First-principles data

rev-vdW-DF2 run on lutetium(III) sulfide [R-3m] finished: E_form = -2.03 eV atom⁻¹
r²SCAN run on ZrCo2Ge2 [I4/mmm] finished: density = 8.13 g/cm^3, formation energy with respect to competing phases = 48 meV/atom, atomization energy per atom = 5.00 eV atom⁻¹, density of states at the Fermi level = 0.45 per eV per atom
r²SCAN run on Ba3TiO5 [I4/mcm] finished: ε_STH − ε_VBM = 1.30 eV, E_ST (hole) = 0.52 eV
r²SCAN run on Ni8Ti7TaO24 [R3], neutral O-site vacancy, O-rich regime finished: formation enthalpy = 5.35 eV
GGA-PBEsol run on Sc15Ru8IrPt7Si [Cm] finished: B_0 = 168 GPa
HSE run on bismuth metasilicate [Cmc21] finished: E_form = -1.82 eV atom⁻¹
r²SCAN run on MgCoGaO4 [Imma] finished: density = 5.20 g/cm^3, formation energy with respect to competing phases = 21 meV/atom, atomization energy per atom = 5.04 eV atom⁻¹
rev-vdW-DF2 run on bismuth(III) selenide [P-3c1] finished: sliding energy barrier = 0.72 meV/Å^2, barrier height for layer gliding (at the higher-barrier gap where there are two) = 0.72 meV/Å^2
HSE run on TaO(BO3) [Imma] finished: calculated smallest direct gap = 4.81 eV
r²SCAN+rVV10 run on Eu3Zn2Sb4 [C2/m] finished: magnetic moment per atom = 2.30 μ_B/atom
r²SCAN+rVV10 run on Ca3GeSe2S2 [Cmc21] finished: G-modulus = 32 GPa, elastic modulus = 80 GPa
r²SCAN run on NaAg2Te2 [P-3m1] finished: magnetic moment per atom = 0.00 μ_B/atom